We ran MACE-MPA-0 (machine-learned potential) on S-phase MgCuAl2(001) (14.2 Å thick) and found that its surface energy is 1.17 J/m2.

When W2MoSi6(001) (space group No. 21) (13.2 Å thick) is calculated with PBE (remark: doubtful: it includes the strain energy of another functional's geometry), the surface energy is 1.98 J/m2.

When Al substituting for Sn (9-fold site) in NaSn5 (space group P-421m) (1 in 20) is calculated with r2SCAN, the lattice constant a is 6.275 Å, the lattice constant c is 9.067 Å, the mean distance from the doped site to its 9 nearest neighbours is 3.280 Å and the change in volume per atom is -1.012 %.

When CoNiGeSi(110) (space group No. 25) (8.9 Å thick) is calculated with PET-OMat-S (machine-learned potential) (remark: doubtful), the surface energy is 0.94 J/m2.

We ran PBE on Ni4MnAl3 (space group No. 229) (remark: not the ground state) and found that its net moment is 0.49 μB/atom.

We ran LDA on TiNbO4 (space group No. 8) and found that its energy of formation is -3.13 eV/atom.

When a sheet of tetradymite-type Sb2SeTe2 (space group R-3m) (1 layer) is calculated with PBE+D3(BJ), the cleavage energy is 0.46 J/m2.

We ran LDA on HfPtSi(010) (space group No. 62) (7.7 Å thick) (remark: doubtful: it includes the strain energy of another functional's geometry) and found that its surface energy is 2.69 J/m2.